amorphous oxide of In and Zn in the atomic ratio 1:5, Zn atom (bonded to 4 O; 3.70 Å from the defect) at interstitial H (charge -1; as a hydroxyl; nearest metals Zn at 2.5 Å, Zn at 2.5 Å, Zn at 2.6 Å, Zn at 2.7 Å and In at 2.9 Å)
functional: HSE06 on r2SCAN geometries
remark: such values missed their lab check; a learned potential made the glass; it may ionize in a larger cell; metals trap two of the electrons, and in HSE06 such forms are almost never as stable as charge +1; includes a lasting rearrangement of the glass
⁶⁷Zn quadrupolar coupling constant C_Q: -24.0 MHz